r²SCAN+rVV10 run on Rb5KAt6 (space group C2/m) finished: nearest neighbours (K–At) = 3.64 Å, nearest neighbours (Rb–At) = 3.71 Å
r²SCAN+U run on CoCr(PO4)2 (space group P2_1/m) finished: nearest neighbours (P–O) = 1.51 Å, nearest neighbours (Co–O) = 1.85 Å, nearest neighbours (Cr–O) = 1.93 Å
r²SCAN run on Cu2Au7 (space group P-62m) finished: nearest neighbours (Cu–Au) = 2.65 Å, nearest neighbours (Au–Au) = 2.82 Å
r²SCAN run on Pd2PtAu2 (space group R-3m) finished: nearest neighbours (Pd–Pt) = 2.77 Å, nearest neighbours (Au–Au) = 2.82 Å
r²SCAN+rVV10 run on C16H15ClN4O2 (space group P-1) finished: nearest neighbours (C–H) = 1.08 Å, nearest neighbours (C–O) = 1.22 Å, nearest neighbours (C–N) = 1.34 Å, nearest neighbours (C–C) = 1.35 Å, nearest neighbours (C–Cl) = 1.74 Å
r²SCAN+rVV10 run on CuScSnTe3 (space group C2/m) finished: nearest neighbours (Cu–Te) = 2.57 Å, nearest neighbours (Sc–Te) = 2.89 Å, nearest neighbours (Sn–Te) = 3.12 Å
r²SCAN run on SrIrGa (space group P-6m2) finished: nearest neighbours (Ir–Ga) = 2.44 Å, nearest neighbours (Sr–Ir) = 3.35 Å
r²SCAN run on Y8As4S3 (space group C2/m) finished: nearest neighbours (Y–As) = 2.81 Å, nearest neighbours (Y–S) = 2.82 Å
r²SCAN run on Ca3Sn5 (space group Cmcm) finished: nearest neighbours (Sn–Sn) = 3.02 Å, nearest neighbours (Ca–Sn) = 3.17 Å
r²SCAN+rVV10 run on KCuMgSe2 (space group P2/c) finished: nearest neighbours (Cu–Se) = 2.25 Å, nearest neighbours (Mg–Se) = 2.59 Å, nearest neighbours (K–Se) = 3.39 Å
r²SCAN run on Sc6CuP2 (space group P-62m) finished: nearest neighbours (Sc–Cu) = 2.65 Å, nearest neighbours (Sc–P) = 2.74 Å
r²SCAN+U run on Li2CrV(P2O7)2 (space group P1) finished: nearest neighbours (P–O) = 1.51 Å, nearest neighbours (Li–O) = 1.94 Å, nearest neighbours (Cr–O) = 1.95 Å, nearest neighbours (V–O) = 1.96 Å
r²SCAN run on Mg3MnIr2 (space group Fd-3m) finished: nearest neighbours (Mn–Ir) = 2.55 Å, nearest neighbours (Mg–Ir) = 2.79 Å
r²SCAN run on ScTaFeCo (space group P4mm) finished: nearest neighbours (Ta–Fe) = 2.57 Å, nearest neighbours (Ta–Co) = 2.63 Å, nearest neighbours (Sc–Co) = 2.79 Å
r²SCAN+U run on Mn2PuO6 (space group Pnnm) finished: nearest neighbours (Pu–O) = 1.86 Å, nearest neighbours (Mn–O) = 1.91 Å
r²SCAN+rVV10 run on RbAgThTe3 (space group Cmcm) finished: nearest neighbours (Ag–Te) = 2.79 Å, nearest neighbours (Th–Te) = 3.14 Å, nearest neighbours (Rb–Te) = 3.63 Å
r²SCAN run on Zr2RhIr (space group Pm) finished: nearest neighbours (Zr–Rh) = 2.70 Å, nearest neighbours (Zr–Ir) = 2.72 Å
r²SCAN run on Y3RuSi3 (space group C2/m) finished: nearest neighbours (Ru–Si) = 2.39 Å, nearest neighbours (Si–Si) = 2.49 Å, nearest neighbours (Y–Si) = 2.91 Å
r²SCAN+rVV10 run on C32H22Cd2N6O14 (space group P-1) finished: nearest neighbours (C–H) = 1.08 Å, nearest neighbours (O–N) = 1.23 Å, nearest neighbours (C–O) = 1.25 Å, nearest neighbours (C–N) = 1.33 Å, nearest neighbours (C–C) = 1.38 Å, nearest neighbours (Cd–O) = 2.28 Å
r²SCAN run on TiNb2Au (space group P4/mmm) finished: nearest neighbours (Nb–Nb) = 2.76 Å, nearest neighbours (Ti–Au) = 2.76 Å
r²SCAN run on V2Ir9Pt (space group P4/mmm) finished: nearest neighbours (V–Ir) = 2.63 Å, nearest neighbours (Ir–Ir) = 2.67 Å, nearest neighbours (Ir–Pt) = 2.71 Å
r²SCAN run on EuZr4S8 (space group R-3m) finished: nearest neighbours (Zr–S) = 2.57 Å, nearest neighbours (Eu–S) = 2.85 Å
r²SCAN run on Rb3K(O2)3 (space group C2/c) finished: nearest neighbours (O–O) = 1.36 Å, nearest neighbours (Rb–O) = 2.67 Å, nearest neighbours (K–O) = 2.71 Å
r²SCAN+rVV10 run on erbium tribromide (space group C2/m) finished: nearest neighbours (Er–Br) = 2.76 Å
r²SCAN+U+rVV10 run on CsRbFe2I8 (space group C2/m) finished: nearest neighbours (Fe–I) = 2.55 Å, nearest neighbours (Rb–I) = 3.73 Å, nearest neighbours (Cs–I) = 3.80 Å
r²SCAN run on TaNbO2N2 (space group C2/m) finished: nearest neighbours (Nb–N) = 1.88 Å, nearest neighbours (Ta–O) = 1.91 Å
r²SCAN run on CaAlSn (space group P6_3/mmc) finished: nearest neighbours (Al–Sn) = 2.74 Å, nearest neighbours (Ca–Al) = 3.03 Å, nearest neighbours (Ca–Sn) = 3.30 Å
r²SCAN+rVV10 run on C16H20Br4CdN6O8 (space group P-1) finished: nearest neighbours (O–H) = 0.97 Å, nearest neighbours (C–H) = 1.08 Å, nearest neighbours (C–O) = 1.25 Å, nearest neighbours (C–N) = 1.32 Å, nearest neighbours (C–C) = 1.39 Å, nearest neighbours (C–Br) = 1.89 Å
r²SCAN run on NbPt4Zn3 (space group P4/mmm) finished: nearest neighbours (Pt–Zn) = 2.65 Å, nearest neighbours (Nb–Pt) = 2.81 Å
r²SCAN run on Ti4VAu3 (space group P4/mmm) finished: nearest neighbours (Ti–V) = 2.66 Å, nearest neighbours (Ti–Au) = 2.80 Å
r²SCAN run on Fe3Co3Si2 (space group R3m) finished: nearest neighbours (Co–Si) = 2.40 Å, nearest neighbours (Fe–Co) = 2.40 Å, nearest neighbours (Fe–Fe) = 2.40 Å, nearest neighbours (Fe–Si) = 2.40 Å
r²SCAN run on Hf4Fe3Ni (space group Pmmm) finished: nearest neighbours (Hf–Fe) = 2.69 Å, nearest neighbours (Hf–Ni) = 2.73 Å